Calculated properties

Crystal & Symmetry & System & Method & Density of states within about 0.4 eV of the Fermi level [states/eV per atom] \\
\hline
Ni2CuInSb & P3m1 & neutral C interstitial, 30-atom cell & PBEsol & 0.354 \\
orthorhombic SrHg$_2$Si$_2$ & No. 44 & substitutional Al on the Si site (Al$_{Si}$) (5-fold site), (001) biaxial strain ε$_∥$ = -1.2% (ordered-cell indexing), 12.5% Al & PBE+D4 & 0.306 \\